Calculated properties

At the r²SCAN+rVV10 level, GeAsSe(001) [Pnna] covered by BiOF(001) [P4/nmm] shows a work of separation (WoS) of 0.32 J m-2, a shortest distance across the interface of 3.39 Å and a dipole-induced potential shift at the interface of 0.26 eV.

According to r²SCAN with hybrid band edges, the amorphous Al₂O₃/Ge(100) heterojunction (remark: a learned potential made the glass; this method failed its lab check) has a valence band offset of Ge with respect to Al₂O₃ of 3.30 eV and a CBM of Al₂O₃ above the VBM of Ge of 3.82 eV.

At the r²SCAN+rVV10 level, Sn(100)/YAlO₃(001) (orthorhombic perovskite structure) (remark: this method failed a lab check: a work of adhesion's change between two substrates) shows an interfacial cleavage energy of 0.87 J m-2 and a work of adhesion (limited to the metal's work of cohesion) of 0.87 J m-2.

According to r²SCAN+rVV10 with HSE06 band edges, InSe(0001) [P6̄m2] contacted by ThTe(111) [Pm3̄m] (remark: this method failed a lab check: a barrier's change between two metals on one substrate) has a Schottky barrier to the conduction band of 0.72 eV and a Schottky barrier to the valence band of 0.38 eV.